[RPBE ΔSCF on r2SCAN+rVV10 geometries] bare NiAl(110), Hf atom (bonded to 4 N, and to Ni of the surface) of intact adsorbed Hf(NMe2)4, coverage 1.08 per nm² (remark: its lab check passed, but had no case like this; its calibration, in a metal, may not carry over; less sure for a transition metal in a compound): core-level Hf 4f7/2 binding energy (from the Fermi level, calibrated to one measured line) = 15.43 eV
[optB88-vdW//rev-vdW-DF2] the reaction BH3* → BH2* + H* on Mo(110) precovered with 5.3 Cl per nm², 1.12 nm² cell (remark: the same calculation in rev-vdW-DF2 missed its lab check on clean surfaces' barriers): activation barrier from the adsorbed reactant = 0.30 eV, energy of the transition state less that on the clean surface, both relative to the gas = 0.46 eV
[HSE06 ΔSCF on r2SCAN+rVV10 geometries] a-SiO2 functionalized with OH at 4.1 groups/nm², C atom (in C3H7AlO; bonded to H, O and 2 C) of the adsorbed product of the step O-H* + O-AlMe(OiPr)* → (O)2Al(OiPr)* + CH4 (earlier: AlMe2(OiPr) monomer binds at O-H and loses Me as CH4), θ = 0.69 nm⁻² (remark: its lab check passed, but had no case like this; one small patch, and a learned potential made the glass; the surface is metastable, as it has a lower form; the product may have lower forms): core-level C 1s binding energy (from the vacuum level of the adsorbate-free surface, calibrated to one measured line) = 292.54 eV
[r2SCAN-D4/SMD//B3LYP-D4] aqueous cleavage of the Ge-Ge bond of Ge(OH)2-Ge on an edge of a ten-atom cage cut from germanium and capped with H, as on a (100) face (a cluster model of germanium) by HF, 1 M etchant, 3 more waters treated explicitly, associative channel (remark: this method missed its lab check; ωB97M-V's barriers for Ge and SiGe are far above those from measured etch rates): Gibbs energy barrier at 25 °C (largest rise from the reactants or any minimum reached first) = 112.2 kJ/mol, log10 of the Eyring rate per bond in s⁻¹ (25 °C, 1 mol/L of etchant) = -6.9
[transition-state theory on optB88-vdW//r2SCAN+rVV10] O-terminated TiN(111) with 1 ML O on the sites of the next N layer and H on 1/3 of the O atoms, reaction OH* + Hacac → acac* + H2O (Hacac = acetylacetone (enol)), in-plane cell area 0.93 nm², pressure of the gas 10 Pa (remark: not checked against measurements): Arrhenius activation energy of desorption of the gaseous product (250 °C) = 0.72 eV, log10 of the rate constant of desorption of the gaseous product in s⁻¹ (250 °C) = 8.9
[PBE0-D3(BJ)//ωB97X-D3(BJ)] the gas-phase dissociative ionization e⁻ + GeCl(NMe2) → GeCl + NMe2⁺ + 2 e⁻ (remark: not checked against measurements; a ground state's spin is unsure; the ion is taken intact, though it has a lower isomer): thermochemical threshold energy at 0 K = 11.91 eV
[ωB97M-V//PBE0-D3(BJ)] the gas-phase reaction AlMe2(nBu) → AlMe2 + nBu (remark: not checked against measurements): bond dissociation enthalpy at 298 K = 340.2 kJ/mol, Gibbs energy of reaction at 298 K and 1 bar = 282 kJ/mol, Gibbs energy of reaction at 500 K and 1 bar = 242 kJ/mol, Gibbs energy of reaction at 700 K and 1 bar = 203 kJ/mol
[LDA on r2SCAN+rVV10 geometries] substrate-free HfO2 film with a thickness of 6 cation layers, cut parallel to the (001) plane of the polar Pca21 crystal, P along [001], 1×2 supercell, 2 each of OH⁻ on the (+) polar surface and H⁺ on the (−) polar surface, Hf-site doping with 1 Be plus 1 O vacancy per 52 Å² supercell, Be in cation layer 1 counted from the (+) surface (remark: not checked against measurements; includes a lasting rearrangement of the host): solution energy (taking up wurtzite BeO and giving off monoclinic HfO2) = 0.968 eV per Be
[scalar-relativistic ωB97M-V] Se–Kr pair (neutral atoms, isolated), lowest state found, head-on (180° c.m. scattering), c.m. energies (remark: not checked against measurements): distance of closest approach (at 1000 eV) = 0.617 Å, distance of closest approach (at 3000 eV) = 0.4311 Å
[optB88-vdW//r2SCAN+rVV10] clean Ru(0001) surface, reaction [C2H3O2]* + AlMe3 → Me* + [C2H3O2]AlMe2* (AlMe3 = trimethylaluminium) at a full inhibitor layer of acetic acid (bound by AcOH → C2H3O2* + ½ H2; 7.6 per nm²), less one molecule per cell,, 1.57 nm² periodic slab model (remark: not checked against measurements): reaction energy (from the separated reactants to the adsorbed products) = -1.57 eV
[r2SCAN+rVV10] MoO2Cl2(ads) on clean Pd(111), non-dissociative adsorption, θ = 0.95 nm⁻² (remark: at best metastable, as a reacted form is lower in r2SCAN+rVV10): shortest bond from adsorbate Mo to surface Pd = 2.52 Å, shortest bond from adsorbate Cl to surface Pd = 2.38 Å, shortest bond from adsorbate O to surface Pd = 2.24 Å, largest change in Mo-Cl bond length on adsorption = 0.207 Å, largest change in Mo-O bond length on adsorption = 0.056 Å
[DLPNO-CCSD(T)/CBS//B3LYP-D4 plus ωB97M-V/SMD solvation] the aqueous reaction HF + GeH2(GeH3)2 → GeHF(GeH3)2 + H2, undissociated molecules at 1 mol/L in pure water, no explicit solvent (remark: checked against only a few measurements; the continuum hydrates HF too weakly): Gibbs energy of reaction at 25 °C = -19.0 kJ/mol
[HSE06 on r2SCAN geometries] a-InGaZnO (In:Ga:Zn = 1:2:1), H atom (of a hydroxyl; nearest O at 1.008 and 1.55 Å; its O has Ga at 1.95 Å (which has 3 O), In at 2.14 Å (6 O)) at interstitial H (charge -1; as a hydroxyl; nearest metals Ga at 2.4 Å, In at 2.5 Å, Ga at 2.8 Å, Ga at 2.9 Å and In at 3.0 Å) (remark: such values missed their lab check, which had only other elements; a learned potential made the glass; it may ionize in a larger cell; metals trap two of the electrons, and in HSE06 such forms are almost never as stable as charge +1; includes a lasting rearrangement of the glass): quadrupole coupling C_Q of ²H = 0.177 MHz, field-gradient asymmetry η = 0.08
[r2SCAN with HSE06 band edges] B-Ta2O5 [C2/c, No. 15], Li(Ta), best-case growth conditions for incorporation, μ_Li = -3.48 eV and μ_Ta = -8.07 eV with the elemental standard states as zero (remark: not checked against measurements): formation energy with Fermi level at valence band top (charge +2) = 3.94 eV, formation energy with Fermi level at valence band top (charge +1) = 4.74 eV, formation energy with Fermi level at valence band top (charge 0) = 6.14 eV, formation energy with Fermi level at valence band top (charge -1) = 7.79 eV, formation energy with Fermi level at valence band top (charge -3) = 11.52 eV, formation energy with Fermi level at valence band top (charge -4) = 13.16 eV
[harmonic transition-state theory on optB88-vdW//rev-vdW-DF2] bond-breaking step HCOOH* → HCOO* + H* on fluorine-precovered iridium (111), 11.6 F nm⁻², periodic surface cell of 1.03 square nanometres (remark: the same calculation in rev-vdW-DF2 missed its lab check on clean surfaces' barriers; the barrier may be too high, as the path starts above the reactants' lowest state): log10 of the forward rate constant in s⁻¹ (200 °C) = 3.1, log10 of the forward rate constant in s⁻¹ (300 °C) = 4.8, log10 of the forward rate constant in s⁻¹ (400 °C) = 6.0, log10 of the backward rate constant in s⁻¹ (300 °C, per site at unit coverages) = 4.2
[DFT (r2SCAN)] amorphous In-Ga-Zn oxide (In:Ga:Zn = 2:2:1), O atom (bonded to 2 In and 2 Ga at 1.86 to 2.31 Å), defect-free, quenched sample 3 (remark: such values missed their lab check; a learned potential made the glass): quadrupole coupling C_Q of ¹⁷O = 3.04 MHz, field-gradient asymmetry η = 0.62